{"formula": "F6 Hg3 O2 V1", "sg": "C2/m", "xc": "r²SCAN+U+rVV10", "ΔH_f [eV/atom]": -1.9}
{"formula": "Ag2 Ba3 Ge2", "sg": "C2/m", "xc": "r2SCAN", "ΔH_f [eV/atom]": -0.5}
{"formula": "Ag1 Pt2 Sc4", "sg": "R-3m", "xc": "r2SCAN", "ΔH_f [eV/atom]": -0.9}
{"formula": "Rb2AgNbTe4", "sg": "Fddd", "xc": "r²SCAN+rVV10", "ΔH_f [eV/atom]": -0.8}